* PtSi, slab cut parallel to the (101) plane, about 8 Å thick: r²SCAN work function Φ 4.70 eV
* Au6MgBa2Si(11-20) slab in R-3m, rhombohedral, 10.1 Å film: PBEsol work function Φ 4.04 eV
* Zn5Ag2Ni(100) slab in I4/mmm, tetragonal, 10.0 Å film: r²SCAN work function Φ 4.39 eV
* PdGa in P213, (001) surface, 14.6 Å film: HSE06 work function Φ 4.40 eV
* Sn4FeMn(100) slab in I422, tetragonal, 9.7 Å film: HSE06 (remark: doubtful) work function Φ 4.27 eV
* ZrHf4S8Te2, nanosheet: PBEsol work function Φ 5.08 eV
* Mn2La2O3Se2(100) slab in I4/mmm, tetragonal, 8.1 Å film: PBEsol (remark: not the ground state) work function Φ 3.34 eV
* In3RhIr2Mg3(10-10) slab in P-62m, hexagonal, 6.6 Å film: HISS (remark: doubtful: the k-mesh, or the interpolation on it, may be too coarse) work function Φ 4.17 eV